hybrid DFT (HSE06) run on LiSc4Co2 (R-3m) (remark: doubtful: it relaxed to a cell whose proportions differ from the given one's by over 8%) finished: C33 = 136.2 GPa, C44 = 33.12 GPa, Poisson's ratio (Hill) = 0.361, isotropic aggregate VP = 5.317 km/s, transverse acoustic velocity vT in polycrystalline form = 2.476 km/s, Debye temperature (elastic) = 318.2 K
DFT (r2SCAN) run on Pt4Cd3Al (I4/mmm) finished: C33 = 233.4 GPa, C44 = 66.30 GPa, Poisson's ratio (Hill) = 0.344, isotropic aggregate VP = 4.122 km/s, transverse acoustic velocity vT in polycrystalline form = 2.013 km/s, Debye temperature (elastic) = 265.1 K
hybrid DFT (HSE06) run on CuGaSiTe4 (I-4), on the lattice of CuInSiTe4 finished: C33 = 38.71 GPa, C44 = 25.84 GPa, Poisson's ratio (Hill) = 0.218, isotropic aggregate VP = 3.171 km/s, transverse acoustic velocity vT in polycrystalline form = 1.903 km/s, Debye temperature (elastic) = 197.8 K
r2SCAN+D3(BJ) run on FeO4 (I-42m) finished: C33 = 32.40 GPa, C44 = 8.55 GPa, Poisson's ratio (Hill) = 0.293
DFT-PBEsol run on CaMgZnSi2 (I-4m2), in the CaAgZnSi2 lattice finished: C33 = 156.7 GPa, C44 = 42.83 GPa, Poisson's ratio (Hill) = 0.292, isotropic aggregate VP = 6.322 km/s, transverse acoustic velocity vT in polycrystalline form = 3.425 km/s, Debye temperature (elastic) = 434.7 K
hybrid DFT (HSE06) run on Mg3HfAu4 (P4/mmm) finished: C33 = 127.6 GPa, C44 = 57.19 GPa, Poisson's ratio (Hill) = 0.342
HSE12 run on CaLaNi4As4 (P4/mmm) finished: C33 = 185.9 GPa, C44 = 62.66 GPa, Poisson's ratio (Hill) = 0.276, isotropic aggregate VP = 5.167 km/s, transverse acoustic velocity vT in polycrystalline form = 2.875 km/s, Debye temperature (elastic) = 374.7 K
DFT (r2SCAN) run on CdMg5SSe5 (P3m1) finished: C33 = 80.98 GPa, C44 = 15.73 GPa, Poisson's ratio (Hill) = 0.349, isotropic aggregate VP = 4.630 km/s, transverse acoustic velocity vT in polycrystalline form = 2.228 km/s, Debye temperature (elastic) = 251.6 K
rev-vdW-DF2 run on In3Se2S (P3m1), under 3 GPa pressure finished: C33 = 71.64 GPa, C44 = 18.39 GPa, Poisson's ratio (Hill) = 0.310
HSE12s run on RuAgCo2Al4 (I4/mmm) finished: C33 = 273.6 GPa, C44 = 113.8 GPa, Poisson's ratio (Hill) = 0.244, isotropic aggregate VP = 6.817 km/s, transverse acoustic velocity vT in polycrystalline form = 3.965 km/s, Debye temperature (elastic) = 562.1 K
DFT (r2SCAN) run on HfRh4Ag2Si (P4/mmm), on the lattice of HfRh4Zn2Si finished: C33 = 315.4 GPa, C44 = 115.6 GPa, Poisson's ratio (Hill) = 0.394, isotropic aggregate VP = 5.471 km/s, transverse acoustic velocity vT in polycrystalline form = 2.287 km/s, Debye temperature (elastic) = 320.2 K
DFT-PBEsol run on CaCdO2 (P4/mmm) finished: C33 = 228.9 GPa, C44 = 62.72 GPa, Poisson's ratio (Hill) = 0.279, isotropic aggregate VP = 6.129 km/s, transverse acoustic velocity vT in polycrystalline form = 3.393 km/s, Debye temperature (elastic) = 475.2 K
rev-vdW-DF2 run on TlInBiH (P3m1) finished: C33 = 22.18 GPa, C44 = 19.94 GPa, Poisson's ratio (Hill) = 0.236
N12 run on Zn3N2 (R-3c) finished: C33 = 180.0 GPa, C44 = 42.95 GPa, Poisson's ratio (Hill) = 0.345, isotropic aggregate VP = 5.707 km/s, transverse acoustic velocity vT in polycrystalline form = 2.778 km/s, Debye temperature (elastic) = 416.0 K
DFT-PBEsol run on SrAgPb (P-62m) finished: C33 = 62.00 GPa, C44 = 26.21 GPa, Poisson's ratio (Hill) = 0.279, isotropic aggregate VP = 2.999 km/s, transverse acoustic velocity vT in polycrystalline form = 1.661 km/s, Debye temperature (elastic) = 183.1 K
DFT-PBEsol run on Mg6SnAl (P4/mmm), in the Mg6GaAl lattice finished: C33 = 95.38 GPa, Poisson's ratio (Hill) = 0.295, isotropic aggregate VP = 5.564 km/s, transverse acoustic velocity vT in polycrystalline form = 2.999 km/s, Debye temperature (elastic) = 365.1 K